Simulation summary

[DFT (PBEsol)] ordered ZnTe₀.₅S₀.₅ (P4/mmm) (remark: without LO-TO splitting): highest zone-center phonon = 189 cm⁻¹
[DFT (PBEsol)] LuYAl2O6 (I-42m): volume = 9.8 Å³ per atom
[optB88-vdW] δ′-Ti₂N (I4₁/amd), +3% biaxial (001) strain at constant perpendicular cell length: computed band gap = 0.00 eV
[PBE+D3(BJ)] AlB₃N₄ (Imm2), at p = 1.5 GPa: volume = 9.5 Å³ per atom
[PBE+D3(BJ)] TiPb2S4Se2 (P-3m1), on the lattice of TiSn2S4Se2: mean distance to the nearest neighbour = 2.638 Å, mean distance from the Pb site to its 6 nearest neighbours = 2.823 Å
[DFT (PBE)] LiNiP (P4/nmm): formation energy = -0.62 eV per atom
[DFT (PBE)] BaCaAsI (Pmm2) (remark: without LO-TO splitting): highest zone-center phonon = 224 cm⁻¹
[r2SCAN meta-GGA] W₄Ag₃ (Fmm2), [001] axis strained uniaxially by -1.5%: lattice constant a = 3.182 Å, lattice constant b = 4.421 Å, lattice constant c = 32.34 Å, density = 15.46 g/cm³, mean distance to the nearest neighbour = 2.719 Å, shortest distance from Ag to its first shell of neighbours = 2.724 Å